Relaxed structures from a DFT study of As substituting for Si at the coincidence interface of Si-terminated CoSi2(111) with N-terminated wurtzite AlN(000-1)

They can include metastable forms and reference structures, such as a clean host or a free molecule. Learned potentials proposed many of the starting structures, and made any amorphous part.

A slab (Al52AsCo36N52Si71, net moment 8 μB), relaxed in r2SCAN with the first 53 atoms held:
212
Lattice="11.2757 0 0 -5.6379 9.765 0 0 0 33.66" pbc="T T F"
N 0.176 6.709 13.651
N 9.715 0.719 13.846
N 4.488 2.232 13.799
N 7.559 2.936 13.782
N -0.649 3.712 13.794
N 2.351 4.533 13.793
N 5.415 5.24 13.789
N -2.798 5.924 13.778
N 3.19 7.514 13.79
N 6.253 8.213 13.85
N -2.012 8.928 13.806
N 0.988 9.7 13.783
N 1.488 1.466 13.862
Al 6.229 1.706 14.346
Al 3.259 0.918 14.441
Al 9.303 2.517 14.44
Al 4.09 4 14.354
Al 7.144 4.7 14.353
Al -1.04 5.482 14.376
Al 1.856 6.281 14.371
Al 4.889 6.96 14.434
Al -0.272 8.388 14.364
Al 1.117 3.248 14.46
Al -3.301 7.631 14.463
Al 2.716 9.279 14.459
Al 0.179 0.21 14.569
Si 2.111 7.807 16.637
Si -1.71 7.852 16.642
Si 2.057 1.276 16.737
Si 9.616 1.294 16.721
Si 0.177 4.501 16.654
Si 5.817 7.832 16.716
Si 5.848 1.311 16.752
Si 3.943 4.515 16.758
Si 7.682 4.557 16.756
Co 0.189 6.721 16.759
Co 0.189 0.208 17.189
Co 3.943 0.233 17.203
Co 7.775 0.165 17.151
Co -1.701 3.445 17.211
Co 1.996 3.418 17.222
Co 3.966 6.725 17.178
Co -3.564 6.808 17.154
Co 5.824 3.458 17.36
Si -1.681 5.663 17.95
Si 2.048 5.628 17.963
Si 0.211 8.884 17.974
Si 7.712 2.344 18.084
Si 0.158 2.354 18.128
Si 3.924 2.384 18.12
Si 5.842 5.656 18.052
Si -3.567 8.929 18.094
Si 3.972 8.88 18.094
N 3.216 0.968 6.536
N 9.28 2.467 6.501
N -1.122 5.465 6.548
N 4.951 6.968 6.501
N -0.26 8.471 6.539
N 0.176 0.207 6.617
N 6.244 1.714 6.627
N 1.04 3.209 6.616
N 4.081 3.968 6.551
N 7.111 4.72 6.626
N 1.91 6.225 6.621
N -3.29 7.731 6.614
N 2.782 9.23 6.613
Al 9.705 0.783 6.947
Al 4.462 2.233 6.927
Al -0.749 3.721 6.897
Al 5.327 5.244 6.912
Al 0.121 6.737 6.909
Al 3.281 7.458 6.939
Al 6.202 8.173 6.949
Al -1.95 9.019 6.909
Al 1.532 1.44 6.964
Al 7.609 2.947 6.953
Al 2.391 4.451 6.957
Al -2.806 5.96 6.95
Al 1.001 9.681 6.95
N 9.731 0.691 8.894
N 1.466 1.464 8.904
N 4.523 2.202 8.908
N 7.544 2.968 8.904
N -0.668 3.696 8.882
N 2.339 4.465 8.897
N 5.394 5.22 8.902
N -2.875 5.972 8.891
N 0.197 6.716 8.889
N 3.206 7.483 8.887
N 6.259 8.24 8.896
N -2.011 8.961 8.888
N 1.062 9.745 8.892
Al -1.113 5.453 9.343
Al -0.262 8.475 9.348
Al 0.181 0.21 9.448
Al 3.212 0.951 9.394
Al 6.247 1.719 9.431
Al 9.299 2.458 9.382
Al 1.045 3.213 9.432
Al 4.093 3.964 9.384
Al 7.111 4.718 9.427
Al 1.918 6.223 9.403
Al 4.954 6.976 9.384
Al -3.296 7.723 9.428
Al 2.784 9.229 9.428
N 3.204 0.952 11.349
N 9.299 2.456 11.333
N 4.084 3.975 11.339
N -1.12 5.448 11.282
N 1.931 6.23 11.313
N 4.948 6.987 11.337
N -0.27 8.48 11.29
N 2.777 9.241 11.349
N 0.181 0.21 11.376
N 6.243 1.71 11.357
N 1.065 3.21 11.358
N 7.126 4.71 11.351
N -3.302 7.708 11.353
Al 0.175 6.718 11.764
Al 9.723 0.714 11.907
Al 1.483 1.459 11.916
Al 4.498 2.216 11.862
Al 7.564 2.951 11.859
Al -0.674 3.714 11.854
Al 2.351 4.488 11.864
Al 5.39 5.232 11.856
Al -2.832 5.955 11.854
Al 3.211 7.489 11.862
Al 6.249 8.222 11.91
Al -1.998 8.958 11.861
Al 1.026 9.711 11.857
Si 7.714 0.202 19.549
Si -3.569 6.732 19.54
Si 0.19 6.722 19.488
Si 3.953 6.717 19.546
Si 0.187 0.206 19.577
Si 3.947 0.218 19.567
Si -1.699 3.46 19.565
Si 2.055 3.459 19.578
Si 5.826 3.465 19.636
Co -1.669 5.65 20.229
Co 2.048 5.65 20.238
Co 0.193 8.867 20.24
Co 7.716 2.363 20.345
Co 5.833 5.653 20.328
Co -3.566 8.893 20.337
Co 3.947 8.884 20.334
Co 0.18 2.374 20.359
Co 3.934 2.375 20.367
Si 2.066 1.293 21.118
Si 5.828 1.272 21.089
Si 9.581 1.287 21.114
Si 0.187 4.564 21.089
Si 3.935 4.568 21.08
Si 7.727 4.559 21.074
Si -1.677 7.799 21.087
Si 2.061 7.797 21.091
Si 5.83 7.805 21.103
Si 0.194 2.437 22.632
Si -1.677 5.642 22.574
Si 2.067 5.641 22.58
Si 5.835 5.642 22.639
Si -3.512 8.864 22.617
Si 0.197 8.881 22.581
Si 3.907 8.86 22.615
Si 3.949 2.377 22.665
Si 7.717 2.376 22.651
Co 2.075 1.296 23.415
Co 5.834 1.276 23.386
Co 9.59 1.291 23.41
Co 0.195 4.574 23.387
Co 3.941 4.563 23.379
Co 7.728 4.558 23.373
Co -1.665 7.795 23.386
Co 2.058 7.795 23.389
Co 5.836 7.804 23.401
Si 5.835 3.467 24.148
As 0.195 0.207 24.168
Si 3.961 0.199 24.177
Si 7.706 0.198 24.177
Si -1.679 3.476 24.171
Si 2.07 3.48 24.176
Si -3.55 6.719 24.171
Si 0.196 6.722 24.199
Si 3.945 6.722 24.172
Si 5.835 1.291 25.691
Si 0.197 4.562 25.692
Si 3.952 4.553 25.686
Si 7.718 4.553 25.681
Si -1.673 7.801 25.692
Si 2.068 7.801 25.694
Si 5.836 7.761 25.746
Si 2.116 1.317 25.755
Si 9.555 1.317 25.753
Co 5.836 3.467 26.438
Co 0.198 0.21 26.454
Co 3.966 0.206 26.469
Co 7.707 0.207 26.469
Co -1.683 3.476 26.462
Co 2.078 3.476 26.467
Co -3.553 6.715 26.464
Co 0.198 6.721 26.494
Co 3.95 6.716 26.464
Si 0.197 2.386 27.119
Si 3.97 2.389 27.121
Si 7.703 2.389 27.12
Si -1.679 5.637 27.138
Si 2.075 5.639 27.14
Si 5.838 5.621 27.119
Si -3.556 8.886 27.121
Si 0.199 8.885 27.143
Si 3.953 8.887 27.122

A slab (Al52Co36N52Si72, net moment 8 μB), relaxed in r2SCAN with the first 53 atoms held:
212
Lattice="11.2757 0 0 -5.6379 9.765 0 0 0 33.66" pbc="T T F"
N 0.176 6.709 13.651
N 9.715 0.719 13.846
N 4.488 2.232 13.799
N 7.559 2.936 13.782
N -0.649 3.712 13.794
N 2.351 4.533 13.793
N 5.415 5.24 13.789
N -2.798 5.924 13.778
N 3.19 7.514 13.79
N 6.253 8.213 13.85
N -2.012 8.928 13.806
N 0.988 9.7 13.783
N 1.488 1.466 13.862
Al 6.229 1.706 14.346
Al 3.259 0.918 14.441
Al 9.303 2.517 14.44
Al 4.09 4 14.354
Al 7.144 4.7 14.353
Al -1.04 5.482 14.376
Al 1.856 6.281 14.371
Al 4.889 6.96 14.434
Al -0.272 8.388 14.364
Al 1.117 3.248 14.46
Al -3.301 7.631 14.463
Al 2.716 9.279 14.459
Al 0.179 0.21 14.569
Si 2.111 7.807 16.637
Si -1.71 7.852 16.642
Si 2.057 1.276 16.737
Si 9.616 1.294 16.721
Si 0.177 4.501 16.654
Si 5.817 7.832 16.716
Si 5.848 1.311 16.752
Si 3.943 4.515 16.758
Si 7.682 4.557 16.756
Co 0.189 6.721 16.759
Co 0.189 0.208 17.189
Co 3.943 0.233 17.203
Co 7.775 0.165 17.151
Co -1.701 3.445 17.211
Co 1.996 3.418 17.222
Co 3.966 6.725 17.178
Co -3.564 6.808 17.154
Co 5.824 3.458 17.36
Si -1.681 5.663 17.95
Si 2.048 5.628 17.963
Si 0.211 8.884 17.974
Si 7.712 2.344 18.084
Si 0.158 2.354 18.128
Si 3.924 2.384 18.12
Si 5.842 5.656 18.052
Si -3.567 8.929 18.094
Si 3.972 8.88 18.094
N 3.216 0.968 6.535
N 9.28 2.467 6.501
N 4.081 3.968 6.55
N -1.122 5.465 6.548
N 4.951 6.968 6.501
N -0.26 8.471 6.539
N 0.175 0.207 6.617
N 6.244 1.714 6.627
N 1.04 3.209 6.616
N 7.111 4.72 6.626
N 1.91 6.225 6.621
N -3.29 7.731 6.614
N 2.782 9.23 6.614
Al 9.705 0.783 6.947
Al 4.462 2.233 6.926
Al -0.749 3.721 6.897
Al 5.327 5.243 6.912
Al 0.121 6.737 6.909
Al 3.281 7.458 6.939
Al 6.202 8.173 6.949
Al -1.95 9.02 6.908
Al 1.533 1.44 6.963
Al 7.609 2.947 6.953
Al 2.391 4.451 6.957
Al -2.806 5.96 6.951
Al 1.001 9.681 6.95
N 9.731 0.691 8.894
N 1.466 1.464 8.903
N 4.523 2.202 8.908
N 7.544 2.968 8.904
N -0.668 3.696 8.882
N 2.34 4.465 8.896
N 5.394 5.22 8.901
N -2.875 5.973 8.891
N 0.197 6.717 8.888
N 3.206 7.483 8.887
N 6.259 8.24 8.896
N -2.011 8.961 8.887
N 1.062 9.745 8.892
Al -1.113 5.453 9.342
Al -0.262 8.475 9.348
Al 0.181 0.21 9.448
Al 3.212 0.951 9.393
Al 6.247 1.719 9.431
Al 9.299 2.458 9.382
Al 1.045 3.213 9.431
Al 4.093 3.964 9.384
Al 7.111 4.718 9.426
Al 1.918 6.223 9.403
Al 4.954 6.976 9.384
Al -3.296 7.723 9.428
Al 2.784 9.229 9.428
N 3.204 0.952 11.349
N 9.299 2.456 11.333
N 4.084 3.975 11.339
N -1.12 5.448 11.282
N 1.931 6.23 11.313
N 4.948 6.987 11.337
N -0.27 8.48 11.29
N 2.777 9.241 11.349
N 0.181 0.21 11.376
N 6.243 1.71 11.357
N 1.065 3.21 11.358
N 7.126 4.71 11.351
N -3.302 7.707 11.354
Al 0.175 6.718 11.764
Al 9.723 0.715 11.907
Al 1.483 1.459 11.916
Al 4.498 2.216 11.862
Al 7.564 2.951 11.859
Al -0.674 3.714 11.854
Al 2.351 4.488 11.864
Al 5.39 5.232 11.856
Al -2.831 5.955 11.854
Al 3.211 7.489 11.862
Al 6.249 8.222 11.909
Al -1.998 8.958 11.861
Al 1.026 9.711 11.857
Si 7.716 0.202 19.549
Si -3.569 6.734 19.539
Si 0.19 6.722 19.49
Si 3.954 6.72 19.546
Si 0.188 0.207 19.578
Si 3.945 0.217 19.567
Si -1.698 3.459 19.564
Si 2.054 3.458 19.577
Si 5.826 3.465 19.633
Co -1.668 5.651 20.226
Co 2.048 5.651 20.235
Co 0.193 8.866 20.237
Co 7.715 2.363 20.341
Co 5.833 5.652 20.324
Co -3.567 8.893 20.339
Co 3.947 8.885 20.337
Co 0.181 2.375 20.361
Co 3.935 2.376 20.363
Si 2.064 1.292 21.112
Si 5.828 1.271 21.079
Si 9.584 1.286 21.108
Si 0.188 4.559 21.082
Si 3.934 4.569 21.071
Si 7.727 4.56 21.064
Si -1.682 7.802 21.08
Si 2.065 7.8 21.083
Si 5.83 7.807 21.098
Si 7.716 2.376 22.642
Si -1.676 5.64 22.57
Si 2.068 5.64 22.576
Si 5.836 5.638 22.631
Si -3.557 8.889 22.645
Si 0.198 8.881 22.576
Si 3.954 8.886 22.644
Si 0.195 2.381 22.66
Si 3.953 2.377 22.657
Co 2.075 1.294 23.408
Co 5.835 1.278 23.373
Co 9.592 1.29 23.404
Co 0.196 4.562 23.372
Co 3.945 4.56 23.367
Co 7.726 4.555 23.361
Co -1.672 7.799 23.37
Co 2.068 7.8 23.372
Co 5.837 7.805 23.395
Si 5.836 3.465 24.136
Si 0.196 0.207 24.167
Si 3.959 0.199 24.157
Si 7.709 0.198 24.157
Si -1.678 3.472 24.152
Si 2.071 3.475 24.156
Si -3.551 6.719 24.152
Si 0.197 6.72 24.162
Si 3.948 6.723 24.152
Si 2.079 1.293 25.704
Si 5.837 1.288 25.676
Si 9.595 1.292 25.702
Si 0.199 4.554 25.675
Si 3.953 4.552 25.673
Si 7.72 4.551 25.668
Si -1.676 7.801 25.674
Si 2.074 7.802 25.675
Si 5.838 7.804 25.696
Co 3.961 0.207 26.445
Co 7.715 0.208 26.445
Co -1.68 3.466 26.439
Co 2.079 3.466 26.444
Co 5.838 3.465 26.425
Co -3.557 6.717 26.441
Co 3.957 6.718 26.441
Co 0.2 0.208 26.453
Co 0.2 6.719 26.455
Si 0.198 2.385 27.099
Si 3.964 2.382 27.087
Si 7.712 2.382 27.086
Si -1.68 5.633 27.102
Si 2.079 5.635 27.105
Si 5.839 5.628 27.085
Si -3.553 8.883 27.1
Si 0.2 8.886 27.105
Si 3.953 8.884 27.101
